{"compound": "GeCl4 adsorbed on Ru(0001), with a quarter layer of O in hcp hollows (2×2)", "system": "coverage 0.99 per nm², intact", "method": "rev-vdW-DF2", "remark": "at best metastable, as a reacted form is lower in r2SCAN+rVV10", "d_min(Cl_ads-Ru_surf) [Å]": 2.48}
{"compound": "pristine W(110)", "system": "reaction AlEt3 → AlEt2* + Et* (AlEt3 = triethylaluminium) at a full inhibitor layer of (dimethylamino)trimethylsilane (bound by SiMe3(NMe2) → SiC5H14N* + ½ H2; 2.0 per nm²), 1.48 nm² of surface per supercell", "method": "optB88-vdW//r²SCAN+rVV10", "remark": "not checked against measurements", "energy change of reaction from isolated reactants to adsorbed products [eV]": -1.07}
{"compound": "Ruddlesden-Popper Sr3Ti2O7 with 2 Ti replaced by Sn per 2 formula units", "system": "space group P21/m, lowest-energy configuration sampled, fully relaxed at zero pressure", "method": "DFT-PBEsol", "remark": "not checked against measurements", "lowest zone-centre optical mode frequency (24-atom cell, LO–TO splitting neglected) [1/cm]": 26, "highest Γ-point optical phonon frequency (24-atom cell, without LO-TO splitting) [1/cm]": 780}
{"compound": "Ru atom inserted into amorphous W2C", "system": "geometry-optimized from the largest cavities, site average", "method": "RPBE on r²SCAN geometries", "remark": "the same calculation in r2SCAN missed its lab check; a learned potential made the glass; the glass settled further at some sites; single hops understate the barrier to diffusion", "min Em (single hop) [eV]": 1.86, "solution energy at the transition state of the lowest-barrier hop (bulk Ru reference) [eV]": 2.43}
{"compound": "the gas-phase dissociative ionization e⁻ + SnF(OH) → Sn(OH) + F⁺ + 2 e⁻", "method": "ωB97M-V//ωB97X-D3(BJ)", "remark": "not checked against measurements", "minimum energy thermochemically required for the reaction at 0 K [eV]": 22.75}
{"compound": "Zn–Tc pair (neutral atoms, isolated)", "system": "lowest-energy state found, μ > 0 for Tc(δ+) polarity", "method": "scalar-relativistic r²SCAN", "dipole moment μ at an interatomic distance of 1.3 Å [D]": 3.59, "dipole moment μ at an interatomic distance of 1.4 Å [D]": 3.20, "dipole moment μ at an interatomic distance of 1.5 Å [D]": 2.50, "dipole moment μ at an interatomic distance of 1.6 Å [D]": 2.28, "dipole moment μ at an interatomic distance of 1.8 Å [D]": 1.84, "dipole moment μ at an interatomic distance of 2 Å [D]": 1.49}
{"compound": "structurally distorted (100)-oriented cubic TaN with a bare surface", "system": "surface Ta atom (bonded to 5 N, and to O of the adsorbate; 0.1 Å below the adsorbate-free surface's top heavy atom; Ta-N 1.96 to 2.72 Å, Ta-adsorbate O 1.92 Å) beside reacted O3 (split into 3 × O (on Ta)), surface coverage 0.65 nm⁻²", "method": "RPBE ΔSCF on r²SCAN+rVV10 geometries", "remark": "its lab check passed, but had no case like this; the thin slab distorts; the surface is metastable, as it has a lower form; the slab is probably too thin, so it may be 0.4 eV off; its calibration, in a metal, may not carry over; other products may be lower", "Fermi-referenced Ta 4f7/2 XPS binding energy calibrated to a single measured peak [eV]": 24.09}
{"compound": "gas-phase reaction CrO2Br2 → CrO2Br + Br", "method": "r²SCAN-D4//PBE0-D3(BJ)", "bond dissociation enthalpy (BDE) at 298 K [kJ mol⁻¹]": 275.9}
{"compound": "alpha-quartz SiO2", "space_group": "P3221, trigonal", "system": "H interstitial, charge -1, C1 symmetry, local vibrational mode: the 2nd highest of 3, a bend or wag of H across its bond to Si", "method": "HSE06 at r²SCAN's lattice", "remark": "may lie within the host's longitudinal optical band", "vibrational frequency in the harmonic approximation [1/cm]": 1287}
{"compound": "B11 TiAu", "space_group": "P4/nmm, tetragonal", "system": "cell and coordinates from the r²SCAN meta-GGA", "method": "hybrid DFT (HSE06)", "specific Sharvin conductance, (001) plane [×10¹⁵ S/m²]": 0.341, "specific Sharvin conductance, (100) plane [×10¹⁵ S/m²]": 0.642, "specific Sharvin conductance, (110) plane [×10¹⁵ S/m²]": 0.600, "specific Sharvin conductance, (101) plane [×10¹⁵ S/m²]": 0.585, "specific Sharvin conductance, (111) plane [×10¹⁵ S/m²]": 0.569}
{"compound": "tetragonal HfO2 (P42/nmc)", "system": "epitaxially strained to the (111) plane of the polar phase at +1% biaxial strain, in its own lowest-energy orientation", "method": "DFT (LDA)", "remark": "not checked against measurements", "shortest pseudocubic lattice parameter [Å]": 5.016, "intermediate pseudocubic lattice parameter [Å]": 5.018, "largest of the three pseudocubic cell lengths [Å]": 5.129}
{"compound": "CF2 adsorbate on a hydroxylated Y2O3(111) surface (bixbyite structure) with a bridging OH coverage of 3.1 per nm²", "system": "coverage 0.52 per nm², reacted: split into CO (with O from the surface, on Y) and 2 × F (on Y), 2 C-F bonds opened", "method": "rev-vdW-DF2//r²SCAN+rVV10", "remark": "not checked against measurements; other products may be lower", "adsorption energy with surface reaction, referenced to the gas-phase molecule (exothermic negative) [eV]": -4.98}
{"compound": "amorphous-phase Ga2O3", "system": "Ga atom (bonded to 4 O; 3.79 Å from the defect) at an O vacancy (charge +2; the missing O was bonded to 2 Ga; nearest metals Ga at 2.4 Å, Ga at 2.7 Å, Ga at 3.0 Å, Ga at 3.3 Å and Ga at 3.5 Å)", "method": "DFT (r2SCAN)", "remark": "not checked against measurements; a learned potential made the glass; without the cell's charged background, about 0.2 eV higher per unit of positive charge; with the core hole its sign may differ", "initial-state chemical shift of the Ga 1s binding energy from its mean in the defect-free film [eV]": 0.24, "initial-state contribution to the Ga 1s binding energy shift, referenced to the same atom with no defect present [eV]": 0.12}
{"compound": "isolated Pd atom on H–Si(111) with one H bonded to every outermost Si atom", "method": "transition-state theory on HSE06//r²SCAN+rVV10 with r²SCAN+rVV10's prefactor", "remark": "the same calculation in r2SCAN+rVV10 missed its lab check on barriers; it lies within the top layers, so is no ordinary adatom", "adatom hop rate per path along the easy diffusion direction at 25 °C [s⁻¹]": 8.2e+06, "adatom hop rate per path along the easy diffusion direction at 100 °C [s⁻¹]": 1.1e+08, "adatom hop rate per path along the easy diffusion direction at 250 °C [s⁻¹]": 2.3e+09, "adatom hop rate per path along the easy diffusion direction at 400 °C [s⁻¹]": 1.2e+10}
{"compound": "CuBe", "space_group": "Pm-3m, cubic", "system": "slip on (110) with slip vector [001]", "method": "LDA on r²SCAN geometries", "remark": "not checked against measurements; the true top may lie between two points", "unstable stacking energy, atoms relaxed laterally as well as along the fault normal [mJ/m²]": 755}
{"compound": "ligand-exchange equilibrium [La(H2O)9]³⁺ + HPO4²⁻ ⇄ [La(HPO4)(H2O)8]⁺ + H2O in aqueous medium", "system": "ligand, in any protonation state: phosphate", "method": "PBE0-D3(BJ)/SMD//B3LYP-D4 with no outer waters", "remark": "the same calculation in ωB97M-V/SMD missed its lab check; the method's mean absolute error on like measurements is 8.8 log units", "log10 of the stability constant at 25 °C": 12.2}
{"compound": "Ni3Ti-type TiPd3", "system": "cell and coordinates from the r²SCAN meta-GGA", "method": "r²SCAN + SOC", "a-axis ρ₀λ figure of merit in the constant-mean-free-path approximation [×10⁻¹⁶ Ω m²]": 46.3, "ρλ along the c axis at constant λ [×10⁻¹⁶ Ω m²]": 27.9, "ρλ product (constant mean free path, from the direction-averaged conductivity) [×10⁻¹⁶ Ω m²]": 38.0}
{"compound": "gas-phase DEA pathway from As(CF3)3 to the fragment anion CF3⁻ and its neutral counterpart As(CF3)2", "method": "ωB97M-V//ωB97X-D3(BJ)", "remark": "not checked against measurements", "minimum energy thermochemically required for the reaction at 0 K [eV]": 0.83}
{"compound": "reaction Ti(CH3CH(CH3)O)4(NH)* + H* → Ti(CH3CH(CH3)O)3(NH)* + CH3CH(CH3)OH* on N/Ti-terminated TiN(100)", "method": "rev-vdW-DF2", "remark": "this method missed its lab check; the saddle is only one stage's, and another may be higher; DFT didn't follow the whole path", "activation energy Ea (reference: reactants adsorbed separately) [eV]": 0.81}
{"compound": "(W, N) co-doped anatase TiO2 (1 W_Ti + 2 N_O in 8 f.u.)", "system": "lowest-energy config. found, stress = 0, SG Cm", "method": "r²SCAN+rVV10", "remark": "not checked against measurements", "effective number of nearest neighbors around W": 4.9, "maximum deviation of tungsten from its ideal crystallographic position [Å]": 0.28, "maximum deviation of oxygen from its ideal crystallographic position [Å]": 0.12, "maximum deviation of nitrogen from its ideal crystallographic position [Å]": 0.14}
{"compound": "zinc-blende GaAs", "space_group": "F-43m", "system": "Ge on Ga's site, charge +1", "method": "DFT (r2SCAN)", "d(Ge–As) for the 4 closest As atoms [Å]": 2.46, "harmonic germanium–arsenic stretch constant for the 4 closest arsenic atoms [eV/Å²]": 6.2}
{"compound": "polar orthorhombic (Pca21) HfO2 with Ba on 3.12% of the cation sites and Nb on 6.25% of the cation sites", "system": "stress-free, one quasi-random Hf29Nb2BaO64 cell", "method": "DFT (LDA)", "remark": "not checked against measurements", "a-axis length [Å]": 5.198, "b-axis lattice constant [Å]": 4.997, "c lattice parameter [Å]": 5.017}
{"compound": "gaseous Pd(OH)2", "system": "name: dihydroxopalladium", "method": "ωB97M-V//ωB97X-D3(BJ)", "remark": "not checked against measurements", "adiabatic ionisation energy [eV]": 9.68, "EA_v [eV]": 2.24, "adiabatic electron affinity (AEA) [eV]": 2.46, "vertical electron detachment energy of the anion [eV]": 2.61}
{"compound": "reaction (Cp)* → cyclo[CCHCHCHCH]* + H* on Si-terminated IrSi(011) (axes b < a < c)", "method": "harmonic transition-state theory on rev-vdW-DF2", "remark": "this method missed its lab check on barriers", "log₁₀ of the forward rate constant kf (s⁻¹) at 200 °C": 4.2, "log₁₀ of the forward rate constant kf (s⁻¹) at 300 °C": 5.8, "log₁₀ of the forward rate constant kf (s⁻¹) at 400 °C": 7.0, "log10(k_rev/s⁻¹) at 300 °C, per site at unit coverages": 7.2}
{"compound": "Re(0001) bearing 5.7 terrace Cl per nm²", "system": "etch step *ReCl4 + *Cl → ReCl5(g) (the Re is an adatom, and takes Cl from the terrace), periodic surface cell, 1.05 nm² in area", "method": "r²SCAN+rVV10", "remark": "the saddle may be that of another motion", "ΔZPE‡ [eV]": -0.01}
{"compound": "3C-SiC", "space_group": "F-43m, cubic", "system": "Rh-on-Si substitution, q = +1, without phonon-carrier scattering", "method": "PBEsol (partly with r²SCAN force constants) + T-matrix and Boltzmann transport", "remark": "the same calculation in r2SCAN missed its lab check on dopants that give free carriers; the defect's scattering is probably a little low; may not be converged in the phonon mesh; from a small supercell, whose images affect the defect strongly", "n_defect for a 10% reduction in κL at 300 K [cm⁻³]": 1.8e+18, "n_defect for a 50% reduction in κL at 300 K [cm⁻³]": 5.6e+19}
{"compound": "a-InGaZnO4 (cooling rate 3 K/ps)", "system": "Ga atom (bonded to 4 O; 3.80 Å from the defect) at interstitial H (charge +1; as a hydroxyl; nearest metals Ga at 2.3 Å, Ga at 2.6 Å, In at 2.8 Å, In at 3.1 Å and In at 3.1 Å)", "method": "LAK on r²SCAN geometries", "remark": "such values missed their lab check; a learned potential made the glass", "⁷¹Ga quadrupolar coupling constant C_Q [MHz]": 19.3}
{"compound": "gas-phase dissociative electron attachment e⁻ + GaMe(OMe)2 → GaMe(OMe)⁻ + OCH3", "method": "CCSD(T)//ωB97X-D3(BJ)", "remark": "not checked against measurements", "minimum energy thermochemically required for the reaction at 0 K [eV]": 2.52}
{"compound": "SiBrI3 on tetragonal WSi2(112) with Si termination", "method": "detailed balance with unit sticking on r²SCAN+rVV10//rev-vdW-DF2", "remark": "the same calculation in rev-vdW-DF2 missed its lab check on binding energies; an adsorbate has partly split; some starts fell apart, so it may be short-lived", "log10 of the thermal desorption rate constant k_des in s⁻¹ at 200 °C": -5.1, "log10 of the thermal desorption rate constant k_des in s⁻¹ at 300 °C": -1.4, "log10 of the thermal desorption rate constant k_des in s⁻¹ at 400 °C": 1.2}
{"compound": "zinc blende GeSi", "system": "Ru-on-Si substitution, ordered structure, neutral charge state, defect concentration 1×10²⁰ cm⁻³", "method": "r²SCAN + T-matrix and Boltzmann transport", "remark": "this method missed its lab check; the real, disordered material conducts heat much less well", "drop in κ_lat at T = 300 K [%]": 57, "excess thermal resistivity at 300 K [m K/kW]": 10}
{"compound": "In-Ga-Zn oxide (amorphous, 1:2:1 metal atomic ratio)", "system": "Ga atom (neighbours O at 1.82, 1.83 and 1.90 Å; H at 2.20 Å; nearest metal Zn at 2.74 Å; 1.72 Å from the defect) with the most spin in its sphere at an O vacancy holding one H (charge 0; as H on metal; the missing O was bonded to 1 In, 2 Ga and 1 Zn; nearest metals Ga at 1.7 Å, In at 1.8 Å, Ga at 2.1 Å, Zn at 2.6 Å and Zn at 3.6 Å)", "method": "LAK on r²SCAN geometries", "remark": "not checked against measurements; a learned potential made the glass; the isotropic part lacks core polarization; this form is never the stable one in HSE06", "A_iso(⁶⁹Ga) [MHz]": 1359, "⁶⁹Ga principal HFCC (smallest in magnitude) [MHz]": 1287, "⁶⁹Ga hyperfine tensor eigenvalue of second-largest magnitude [MHz]": 1292, "⁶⁹Ga HFC tensor principal value of greatest magnitude [MHz]": 1497}
{"compound": "missing O atom with H added, near the boundary of amorphous HfO2 on amorphous InGaZnO4", "system": "a-HfO2 side of interface 1, d = 0.0 Å", "method": "HISS", "remark": "one site in one model; includes a wider rearrangement of the stack; not checked against measurements", "H binding energy at fixed charge state q = +1 (free-atom reference, positive = bound) [eV]": 4.60}